Compound & Symmetry & Case & Functional & Remark & Dislocation binding energy of the defect with charge +1, positive if attractive [eV] \\
\hline
GaP (gallium monophosphide) & F-43m, cubic & Si_Ga at the Ga core of the Lomer edge dislocation, Burgers vector 1/2⟨110⟩, line along ⟨110⟩, glide plane (001), core structure: 5/7 ring, one defect per 15.4 Å of line & DFT (r2SCAN) & this method missed its lab check in Si; includes the potential of a charged line, which depends on the cell; the crystal between the cell's cores is strongly sheared & 1.13 \\